First-principles data

* gaseous PbF⁺, singlet, cation of: lead monofluoride: ωB97X-D3(BJ) d(Pb–F) 1.973 angstrom